[r2SCAN meta-GGA] Mn2CoO6, Tc at the Mn position (Tc_{Mn}) in a sheet, 1-in-8 replacement (remark: doubtful): substitution energy E_sub = 1.29 eV
[rev-vdW-DF2] Nb2IrS6 in C2/m: ΔEf = -0.94 eV/atom
[DFT-LDA] BaTlAs in P3m1, (11-20) surface, 4.6 Å film (remark: doubtful: it includes the strain energy of another functional's geometry): surface formation energy = 0.64 J/m2
[DFT (PBEsol)] BaThP2O8 in C2/c, monoclinic, neutral Th-on-Ba antisite defect, 48-atom supercell: net μ_spin per cell = 2 μ_B, largest on-site spin moment = 0.762 μ_B
[r2SCAN meta-GGA] Ba3SiS4O in No. 160: photon energy at which the absorption coefficient reaches 10 μm⁻¹ = 3.798 eV, reflectance at 589 nm = 14.36 %, RI at 589 nm = 2.220, extinction coefficient κ (λ = 589 nm) = 0.000, RI at 193 nm = 2.639, extinction coefficient κ (λ = 193 nm) = 1.526
[PET-OMat-S (machine-learned potential)] MgCd2S3 in No. 8, neutral Mg vacancy (V_{Mg}) (site 2 of 2), vs. pure elements, 36 atoms/cell: E_form = 5.48 eV
[optPBE-vdW] ordered Mg0.5Cd0.5SiP2 in No. 82, Zn at the Cd position (Zn_{Cd}), 1-in-4 replacement: substitution energy E_sub = -0.28 eV
[HSE06 hybrid DFT] AuSn in Pnma, (100) surface, 17.3 Å film: work function φ = 4.29 eV
[DFT (PBEsol)] Ni2Co3RuSi4 in No. 10: ΔEf = -0.50 eV/atom
[r²SCAN+SOC] Mg5RhCu4 in P4/mmm, neutral Mg-on-Cu antisite (14-fold site), 40-atom cell: N(E) within ~0.4 eV of EF = 0.294 states/eV per atom
[HSE06 hybrid DFT] Sr2Rh3AgSb4 in P-4m2: N(E) within ~0.4 eV of EF = 0.419 states/eV per atom
[HSE06 hybrid DFT] Mg2Zn2S3Te in Cm, (010) surface, 10.0 Å film: theoretical minimum direct energy gap = 3.348 eV